Simulation summary

With transition-state theory on r2SCAN+rVV10, we obtain for the reaction O-H* + Al(OMe)3 → O-Al(OMe)2* + MeOH (first ligand exchange) on hydroxylated α-Al2O3(0001), with 15.3 bridging OH per nm² (1.37 nm² cell) (remark: this method missed its lab check on barriers; the products lie above the transition state) a common logarithm of the rate coefficient in s⁻¹ for reaction from the adsorbed state at T = 100 °C of 9.9, a common logarithm of the rate coefficient in s⁻¹ for reaction from the adsorbed state at T = 200 °C of 10.6, a common logarithm of the rate coefficient in s⁻¹ for reaction from the adsorbed state at T = 300 °C of 11.0 and a common logarithm of the rate coefficient in s⁻¹ for reaction from the adsorbed state at T = 400 °C of 11.3. Calculations on the reaction O-H* + O-GeMe3* → (O)2GeMe2* + CH4 (later ligand exchange; following O-H* + GeMe4 → O-GeMe3* + CH4; the grafted Ge is bonded to one O of the surface) on amorphous SiO₂ with a surface OH density of 4.1 nm⁻² (slab area 1.45 nm² per cell) with transition-state theory on RPBE//r2SCAN+rVV10 (remark: r2SCAN+rVV10 missed its lab check on barriers; one patch of a glass that a learned potential made) yield a log10 of the first-order rate constant for barrier crossing in 1/s at 100 °C of -15.6, a log10 of the first-order rate constant for barrier crossing in 1/s at 200 °C of -9.7, a log10 of the first-order rate constant for barrier crossing in 1/s at 300 °C of -5.9 and a log10 of the first-order rate constant for barrier crossing in 1/s at 400 °C of -3.3. Calculations on the etch step (*N)2(*NH)Si(OH) + H2O(g) + H2O(g) → (*N)(*NH)Si(OH)2 + *NH + H2O(g) (H2O breaking the Si-N back bond (to *N), with a second H2O as the proton's relay) on β-Si₃N₄(0001) with surface group densities of 6.0 nm⁻² for NH₂ and 6.0 nm⁻² for NH (supercell cross-section 1.50 nm²) with transition-state theory on HSE06-D3(BJ)//r2SCAN+rVV10 with a CCSD(T) cluster correction (remark: r2SCAN+rVV10 missed its lab check on barriers; a lower path may exist) yield a common logarithm of the rate coefficient in s⁻¹ for crossing the barrier from the adsorbed state at 25 °C of -25.4, a common logarithm of the rate coefficient in s⁻¹ for crossing the barrier from the adsorbed state at 250 °C of -9.6 and a common logarithm of the rate coefficient in s⁻¹ for crossing the barrier from the adsorbed state at 600 °C of -1.1. Calculations on the etch step (*Si)SiH3 + *Ge-H → *Si-*Ge + SiH4(g) (SiH4 leaving, with a neighbour's H; once the site has reacted with 2 H2) on (100)-oriented Si₀.₅Ge₀.₅ with a 2×1 surface whose dimer atoms each carry one H (at the Si initially coordinated to three H (1.48, 1.49, 1.49 Å) and one Si (2.35 Å), cleavage of its 2.35 Å bond, 1.22 nm² surface cell) with transition-state theory on HSE06-D3(BJ)//r2SCAN+rVV10 (remark: r2SCAN+rVV10 missed its lab check on barriers; a lower path may exist; one random arrangement of the alloy) yield a log10 of the first-order rate constant (s⁻¹) for crossing the reaction barrier at 25 °C of -20.6, a log10 of the first-order rate constant (s⁻¹) for crossing the reaction barrier at 250 °C of -5.5 and a log10 of the first-order rate constant (s⁻¹) for crossing the reaction barrier at 600 °C of 2.5. With transition-state theory on r2SCAN+rVV10, we obtain for the reaction Et* + H* → C2H6 (ligand's removal by adsorbed hydrogen; following C2H6 → Et* + H*) on uncovered W(110) surface (periodic surface cell, 1.13 nm²) (remark: not checked against measurements) a log k (base 10, s⁻¹), 100 °C of -8.6, a log k (base 10, s⁻¹), 200 °C of -3.7, a log k (base 10, s⁻¹), 300 °C of -0.4 and a log k (base 10, s⁻¹), 400 °C of 1.8. With transition-state theory on rev-vdW-DF2//r2SCAN+rVV10, we obtain for the reaction AsHC(CH3)3* → AsH* + H* + CH2C(CH3)2(g) (β-hydride elimination; the group's β H atom goes to a surface Ge atom that is two bonds from its site) at the two atoms of one dimer (Ge-AsHC(CH3)3 and Ge-H) on clean Ge(001)-(2×1) apart from the reaction site (periodic surface cell, 2.56 nm²) (remark: not checked against measurements; a lower path may exist) a log k (base 10, s⁻¹), 300 °C of -4.6, a log k (base 10, s⁻¹), 400 °C of -2.0 and a log k (base 10, s⁻¹), 500 °C of 0.0. Calculations on the reaction N-H* + Ti(OiPr)4 → N-Ti(OiPr)3* + iPrOH (first ligand exchange) on AlN(101̄0) slab whose top Al atoms each carry one NH₂ and whose top N atoms each carry one H (slab area 0.93 nm² per cell) with transition-state theory on r2SCAN+rVV10 (remark: this method missed its lab check on barriers; crowded by its periodic images; the products lie above the transition state) yield a common logarithm of the rate coefficient in s⁻¹ for reaction from the adsorbed state at T = 100 °C of 5.2, a common logarithm of the rate coefficient in s⁻¹ for reaction from the adsorbed state at T = 200 °C of 6.7, a common logarithm of the rate coefficient in s⁻¹ for reaction from the adsorbed state at T = 300 °C of 7.6 and a common logarithm of the rate coefficient in s⁻¹ for reaction from the adsorbed state at T = 400 °C of 8.3. With transition-state theory on r2SCAN+rVV10, we obtain for the ligand transfer O* + SiF4 → O-SiF3* + F*, which hands F to a top Zn atom (originally bonded to 3 O) on bare wz-ZnO(101̄0) (1.34 nm^2 surface supercell) (remark: not checked against measurements; a higher saddle may lie on the way; the saddle covers only a later part of the step) a log10 of the unimolecular rate constant in s⁻¹ at 150 °C, adsorbed state to transition state of 7.5, a log10 of the unimolecular rate constant in s⁻¹ at 250 °C, adsorbed state to transition state of 8.6 and a log10 of the unimolecular rate constant in s⁻¹ at 350 °C, adsorbed state to transition state of 9.3. Calculations on the reaction Si-H* + GaMe3 → Si-Me* + GaHMe2 (ligand's swap with surface hydrogen) on 2×1-reconstructed Si(100) surface with each dimer atom capped by a single hydrogen atom (slab area 1.18 nm² per cell) with transition-state theory on r2SCAN+rVV10 (remark: not checked against measurements) yield a common logarithm of the rate coefficient in s⁻¹ for reaction from the adsorbed state at T = 300 °C of 1.4 and a common logarithm of the rate coefficient in s⁻¹ for reaction from the adsorbed state at T = 400 °C of 2.8. Calculations on the reaction O-H* + O-Zr(NMe2)3* → (O)2Zr(NMe2)2* + HNMe2 (later ligand exchange; following O-H* + Zr(NMe2)4 → O-Zr(NMe2)3* + HNMe2; the grafted Zr is bonded to two O and one OH of the surface) on hydroxylated monoclinic HfO2(001), with 7.6 bridging OH per nm² (1.06 nm² cell) with transition-state theory on r2SCAN+rVV10 (remark: this method missed its lab check on barriers) yield a log10 of the first-order rate constant for barrier crossing in 1/s at 100 °C of 7.0, a log10 of the first-order rate constant for barrier crossing in 1/s at 200 °C of 8.1, a log10 of the first-order rate constant for barrier crossing in 1/s at 300 °C of 8.8 and a log10 of the first-order rate constant for barrier crossing in 1/s at 400 °C of 9.3. With transition-state theory on HSE06-D3(BJ)//r2SCAN+rVV10, we obtain for the ligand transfer F* + SiCl3(CH3) → Cl* + SiFCl2(CH3), which hands Cl to a top La atom (originally bonded to 9 F) on LaF₃(0001) (1.33 nm^2 surface supercell) (remark: r2SCAN+rVV10 missed its lab check on barriers; other bonds change too) a log10 of the unimolecular rate constant in s⁻¹ at 150 °C, adsorbed state to transition state of 10.5, a log10 of the unimolecular rate constant in s⁻¹ at 250 °C, adsorbed state to transition state of 11.0 and a log10 of the unimolecular rate constant in s⁻¹ at 350 °C, adsorbed state to transition state of 11.3. With transition-state theory on RPBE//r2SCAN+rVV10, we obtain for the reaction NH3(g) → NH2* + H* (dissociative adsorption; NH2 goes to the Ga atom and H to the N atom) at two bonded surface atoms (bare Ga and bare N) on clean GaN:Si (101̄0) (one Si on the closest like outermost-layer site not bonded to the site of interest) (periodic surface cell, 1.32 nm²) (remark: r2SCAN+rVV10 missed its lab check on barriers; the adsorbed state is at another site) a log10 of the rate coefficient in s⁻¹ for crossing the barrier out of the adsorbed state at 700 °C of 8.5, a log10 of the rate coefficient in s⁻¹ for crossing the barrier out of the adsorbed state at 900 °C of 9.3 and a log10 of the rate coefficient in s⁻¹ for crossing the barrier out of the adsorbed state at 1100 °C of 10.0. With transition-state theory on rev-vdW-DF2//r2SCAN+rVV10, we obtain for the reaction Bi (second layer) + Si (top layer) → Bi (top layer) + Si (second layer) (direct exchange between the top two layers; the two bonded atoms swap places directly, with no adatom or vacancy to help) on clean Si(001)-(2×1) under +1.5% biaxial strain (periodic surface cell, 2.44 nm²) (remark: not checked against measurements; a bare dimer is flat rather than buckled in some state; on this stretched face a flat dimer may be lower) a log10 of the rate coefficient in s⁻¹ for the barrier crossing out of an intermediate at 400 °C of 6.9, a log10 of the rate coefficient in s⁻¹ for the barrier crossing out of an intermediate at 600 °C of 8.3, a log10 of the rate coefficient in s⁻¹ for the barrier crossing out of an intermediate at 800 °C of 9.2 and a log10 of the rate coefficient in s⁻¹ for the barrier crossing out of an intermediate at 1000 °C of 9.8. Calculations on the reaction Al(CH3)2* → AlCH3* + CH3* (decomposition of an adsorbed fragment; the group's CH3 moves to a surface In atom that is three or more bonds from its site, and its Al atom bonds to a surface N atom that is two bonds from its site) at two bonded surface atoms (In-H and N-Al(CH3)2) on otherwise clean InN(101̄0) surface (periodic surface cell, 1.61 nm²) with transition-state theory on r2SCAN+rVV10 (remark: this method missed its lab check on barriers) yield a log10 of the rate coefficient in s⁻¹ for the barrier crossing out of an intermediate at 400 °C of 11.4, a log10 of the rate coefficient in s⁻¹ for the barrier crossing out of an intermediate at 550 °C of 11.6 and a log10 of the rate coefficient in s⁻¹ for the barrier crossing out of an intermediate at 700 °C of 11.8.